{"compound": "tetragonal GdPtSi", "space_group": "I41md, tetragonal", "system": "(110) face, 4.3 Å slab", "method": "HISS", "net magnetic moment [μB per atom]": 2.51}
{"compound": "rhombohedral Ca2Pt3Cu", "space_group": "R-3m, rhombohedral", "system": "neutral Cu vacancy, supercell size: 24 atoms, reference: pure elements", "method": "DFT-PBEsol", "formation energy [eV]": 1.39}